DFT results

Crystal  Case  Theory  Remark  Activation barrier from the adsorbed reactant [eV]
reaction MoCp(CO)2(NO)* → MoCp(CO)(NO)* + CO* on Mo(110) precovered with 6.8 O per nm²  surface cell area 1.75 nm²  optB88-vdW//rev-vdW-DF2  the same calculation in rev-vdW-DF2 missed its lab check on clean surfaces' barriers; an adsorbed state may be short-lived; the barrier may be too high, as the path starts above the reactants' lowest state  0.94